Computed values

SrAlInS4 in Ama2 by WC (remark: doubtful) => hole mass (harmonic mean over directions) 0.950 m_e
rhombohedral MgZnGe2O6 in R3 by PBE (remark: doubtful) => hole mass (harmonic mean over directions) 2.612 m_e
tetragonal diindium pentatelluride (In2Te5) in I4/m by PBE => hole mass (harmonic mean over directions) 0.456 m_e
rhombohedral Ga2AlInO6 in R3 by PBE => hole mass (harmonic mean over directions) 1.589 m_e
monoclinic HfSSe in Cm by PBE+D3(BJ) => hole mass (harmonic mean over directions) 0.363 m_e
cubic Pb2LaPO6 in Fm-3m by PBEsol => hole mass (harmonic mean over directions) 0.441 m_e, highest zone-centre vibration of the computed cell 805.4 cm⁻¹
ZnCdRh4O8 in F-43m by LDA (remark: doubtful) => hole mass (harmonic mean over directions) 2.074 m_e
WMoS4 in Cm, sheet, 1 layer by LDA => hole mass (harmonic mean over directions) 0.500 m_e
orthorhombic germanium diselenide (GeSe2) in Fdd2 by LAK (remark: doubtful) => hole mass (harmonic mean over directions) 3.876 m_e
rhombohedral CdHgZn3S5 in R3m by PBE => hole mass (harmonic mean over directions) 0.456 m_e
SnO in Pmn21, sheet, 3 layers by SCAN => hole mass (harmonic mean over directions) 2.295 m_e
ZnCdSn2O6 in R3 by PBEsol => hole mass (harmonic mean over directions) 2.550 m_e, shear modulus (Hill average) 44.89 GPa, Young's modulus (Hill average) 122.3 GPa, highest zone-centre vibration of the computed cell 600.6 cm⁻¹, energy of mixing from CdSnO3 and ZnSnO3 in the R-3 structure 8.909 meV/atom, Poisson's ratio (Hill average) 0.362
cubic antiperovskite Ca3NP by LDA => hole mass (harmonic mean over directions) 0.219 m_e
monoclinic AlIn2GaN4 in Cm by PBE => hole mass (harmonic mean over directions) 0.263 m_e, highest zone-centre vibration of the computed cell 664.8 cm⁻¹, energy of mixing from In3GaN4 and Al3GaN4 in the Cm structure 39.87 meV/atom
orthorhombic chromium(III) oxychloride (CrOCl) in Pmmn, two-dimensional crystal, number of layers: 1 by r2SCAN+rVV10 => hole mass (harmonic mean over directions) 0.887 m_e, largest spin moment on one atom 2.436 μB
triclinic In8AlGa3P12 in P1 by PBE+D4 => hole mass (harmonic mean over directions) 0.168 m_e